Q: What does r²SCAN+rVV10 give for hexagonal KSb4O6Br (P6/mmm) (remark: without LO-TO splitting)?
A: The top zone-centre optical mode is 750 cm^-1.

Q: What does DFT (r2SCAN) give for monoclinic NaTe2O6 (C2/m) (remark: without LO-TO splitting)?
A: The top zone-centre optical mode is 768 cm^-1.

Task: estimate the DFT (r2SCAN) result for monoclinic Pr4Sc3Rh5O18 (P2_1) (remark: without LO-TO splitting).
Answer: top zone-centre optical mode 722 cm^-1

Task: estimate the DFT (r2SCAN) result for tetragonal LiAlS2 (I-42d) (remark: without LO-TO splitting).
Answer: top zone-centre optical mode 441 cm^-1